DFT results

| Crystal | Space group | Case | Method | Remark | Electron mobility (μe) in the PD [cm²/(V s)] | Hole mobility in the photodiode [cm²/(V s)] |
|---|---|---|---|---|---|---|
| orthorhombic MgSnN2 | - | wavelength: 470, thickness: 500, diameter: 20, bias: 1.2, gap: HSE06, bands: semilocal | AMSET (on r2SCAN's bands) | - | 867.3 | 51.2 |
| monoclinic Sb4Se3S3 | P21/m | - | AMSET (on r2SCAN's bands) | - | 31.7 | 10.3 |
| monoclinic Cd2Ge2AsP3 | C2 | wavelength: 670, thickness: 2000, diameter: 20, bias: 3, gap: HSE06, bands: semilocal | AMSET (on r2SCAN's bands) | - | 3157.8 | 474.7 |
| Ba3CaMg5Bi6 | Cm | - | AMSET (on HSE06's bands) | - | 1507.9 | 79.4 |
| rhombohedral SiAs3 | R-3m | wavelength: 850, thickness: 600, diameter: 5, bias: 1.2, gap: HSE06, bands: hse06 | AMSET (on HSE06's bands) | - | 1411.2 | 87.9 |
| orthorhombic Al2CTe | Pna21 | wavelength: 405, thickness: 400, diameter: 20, bias: 0.8, gap: HSE06, bands: semilocal | AMSET (on r2SCAN's bands) | - | 248.0 | 40.9 |
| BaMg2BiSb | Pnma | wavelength: 980, thickness: 1000, diameter: 20, bias: 1, gap: HSE06, bands: hse06 | AMSET (on HSE06's bands) | - | 72.9 | 84.5 |
| tetragonal HgAl2SiSb4 | I-4 | wavelength: 940, thickness: 600, diameter: 5, bias: 1.2, gap: HSE06, bands: hse06 | AMSET (on HSE06's bands) | - | 899.4 | 424.6 |
| PbSn5O12 | Cmmm | wavelength: 355, thickness: 2000, diameter: 50, bias: 3, gap: HSE06, bands: semilocal, shift: 0.6 | AMSET (on r2SCAN's bands) | with an input set by hand | 295.3 | 12.7 |
| hexagonal Bi2SnS4 | P63mc | wavelength: 940, thickness: 800, diameter: 10, bias: 2.8, gap: HSE06, bands: hse06 | AMSET (on HSE06's bands) | - | 76.0 | 19.5 |
| tetragonal Mg4CdS5 | I4/m | wavelength: 248, thickness: 2000, diameter: 50, bias: 3, gap: HSE06, bands: semilocal | AMSET (on r2SCAN's bands) | - | 58.5 | 7.2 |
| tetragonal CaPb4Te5 | I4/m | wavelength: 850, thickness: 600, diameter: 5, bias: 1.2, gap: HSE06, bands: hse06 | AMSET (on HSE06's bands) | - | 148.9 | 166.8 |
| monoclinic Rb2PbCdBr4Cl2 | P21/c | wavelength: 266, thickness: 1200, diameter: 40, bias: 3, gap: HSE06, bands: semilocal | AMSET (on r2SCAN's bands) | - | 9.1 | 3.0 |
| CuSCN | P63mc | - | AMSET (on r2SCAN's bands) | - | 15.0 | 16.6 |
| monoclinic MgSn2O5 | C2/c | - | AMSET (on r2SCAN's bands) | - | 181.3 | 2.8 |
| cubic Lu3InO6 | Ia-3 | wavelength: 193, thickness: 1200, diameter: 40, bias: 3, gap: HSE06, bands: semilocal | AMSET (on r2SCAN's bands) | - | 172.3 | 11.1 |
| tetragonal Bi2ZrO4F2 | I4/mmm | wavelength: 248, thickness: 2000, diameter: 80, bias: 5, gap: HSE06, bands: semilocal | AMSET (on r2SCAN's bands) | - | 38.3 | 6.9 |
| spinel MgIn2S4 | - | wavelength: 248, thickness: 2000, diameter: 50, bias: 3, gap: HSE06, bands: semilocal | AMSET (on r2SCAN's bands) | - | 69.6 | 6.7 |
| BaZn2Se3 | Pmn21 | wavelength: 355, thickness: 2000, diameter: 80, bias: 5, gap: HSE06, bands: semilocal | AMSET (on r2SCAN's bands) | - | 82.6 | 5.7 |
| Ge31Si | I-43m | wavelength: 940, thickness: 600, diameter: 5, bias: 1.2, gap: HSE06, bands: hse06, electron mobility: 3900, hole mobility: 1900 | a device simulation on DFT inputs | with an input set by hand | 3900.0 | 1900.0 |
| PbBi2S4 | R-3m | wavelength: 940, thickness: 800, diameter: 10, bias: 2.8, gap: HSE06, bands: hse06 | AMSET (on HSE06's bands) | - | 130.5 | 39.2 |
| rhombohedral CdGaAsS | R3m | wavelength: 530, thickness: 600, diameter: 10, bias: 0.5, gap: HSE06, bands: semilocal | AMSET (on r2SCAN's bands) | - | 1694.0 | 212.3 |
| tetragonal SrAl4C2N2 | P42/m | wavelength: 405, thickness: 400, diameter: 20, bias: 0.8, gap: HSE06, bands: semilocal | AMSET (on r2SCAN's bands) | - | 111.9 | 24.5 |
| trigonal KNaZn2As2 | P-3m1 | wavelength: 630, thickness: 600, diameter: 10, bias: 0.5, gap: HSE06, bands: semilocal | AMSET (on r2SCAN's bands) | - | 541.0 | 112.7 |